Calculated properties

BiTaBr8 in P2/m / LDA (remark: doubtful: it includes the strain energy of another functional's geometry) / energy of formation -1.1 eV/atom